1. bare β-Si3N4(10-10), N atom (bonded to 2 C and Hf, and to Si of the surface; one of 2 alike) of intact adsorbed Hf(NMe2)4, coverage 0.76 per nm²: PBEsol ΔSCF on r2SCAN+rVV10 geometries (remark: not checked against measurements; at best metastable, as a reacted form is lower; a bond of the surface opens) core-level N 1s binding-energy shift (relative to N bonded to 2 C and Hf in gaseous Hf(NMe2)4) 2.98 eV
2. Si<sub>3</sub>N<sub>4</sub> on (001) silicon, N atom (bonded to 1 H at 1.02 Å and 2 Si at 1.77 to 1.79 Å; bonded to the added H; 0.4 Å into the Si from the interface) at interstitial H (charge +1; 0.4 Å into the amorphous Si3N4 from the interface) in a stack: r2SCAN ΔSCF on HSE06 geometries (remark: atoms' shifts narrowly missed their lab check; one small model of the interface; a bond of the stack has broken; includes this model's interface dipole) core-level N 1s binding-energy shift (relative to the mean line inside the amorphous Si3N4 without the defect) 0.74 eV